Calculated properties

With r²SCAN, we obtain for Co2RhIr (P4mm) an avg. Bader charge (Co) of 0.21 e, an avg. Bader charge (Rh) of -0.12 e and an avg. Bader charge (Ir) of -0.30 e.